PBE run on cubic ordered Al0.75Ga0.25P [P-43m] finished: formation energy per atom = -0.58 eV atom⁻¹
PBE+D3(BJ) run on In2AlGaO6 [R3] (remark: doubtful) finished: hole effective mass mh* harmonically averaged over directions = 1.905 m_0
PBEsol run on tetragonal Fe2Co3Ga [P4/mmm], Vac_Co^{0} (next to 6 Co and 8 Fe), supercell size: 24 atoms finished: density of states within about 0.4 eV of the Fermi energy = 0.579 states/eV per atom, degree of spin polarisation around EF = -28.23 %, total spin moment per cell = 35.98 μB, largest local spin magnetic moment μ_spin = 2.749 μB
r²SCAN run on tetragonal Cs2Pb2I5Br [I4/mmm] finished: me* = 0.18 m_0
PBE run on monoclinic ordered Sn0.25Si0.75 [Cm] finished: mean atomic volume = 24.0 Å³ per atom
PBEsol run on cubic VZr [Pm-3m], Va_Zr^{0}, 32-atom host supercell, Zr-rich regime finished: formation energy E_f = 3.25 eV
r²SCAN+rVV10 run on rhombohedral PtTe [R-3m], freestanding sheet, 1-layer finished: density of states within about 0.2 eV of the Fermi energy = 0.559 states/eV per atom
PBE run on fcc nickel(001), t_film = 3.5 Å finished: mean nearest-neighbour (NN) spacing = 2.403 angstrom, slab thickness d between the centres of the outermost atoms = 1.636 angstrom, minimum interatomic distance = 2.403 angstrom
r²SCAN run on orthorhombic In2AlAs2Sb [Imm2], Te_As (next to 2 Al and 2 In), x_Te = 10% finished: theoretical width of the largest electronic gap close to EF = 0.331 eV, theoretical E_gap (HOMO-LUMO) = 0.000 eV
PBE+D3(BJ) run on monoclinic Hf2TiSe6 [C2/m], freestanding sheet, 1-layer (remark: doubtful) finished: vacuum work function = 5.24 eV
r²SCAN+SOC run on Hg2ZnTe3 [C2], Li substituting for Hg, 1 in 8 (remark: doubtful: it includes the strain energy of another functional's geometry) finished: substitutional energy = -0.88 eV
PBEsol run on Sc3InAlN5 [Cm] finished: theoretical width of the largest electronic gap close to EF = 1.190 eV, theoretical E_gap (HOMO-LUMO) = 1.190 eV